AMSET without the carriers' screening of phonons (r2SCAN's bands fitted to HSE06's, with spin-orbit coupling) predicts that cinnabar-type HgSe has a polar optical phonon (POP) fraction of intrinsic electron scattering at 600 K of 98 %, a best-to-worst-axis S²σ ratio at 600 K from AMSET, at the electron concentration that maximizes the best-axis S²σ of 1.2, a maximum n-type power factor along the best axis at 600 K (AMSET) of 7.5 μW/(cm K²), an electrical conductivity at an electron concentration of 10¹⁹ cm⁻³ and 600 K (AMSET) of 48 S/cm and an electron mobility at n = 10¹⁹ cm⁻³ and 600 K (AMSET) of 30 cm2/V·s.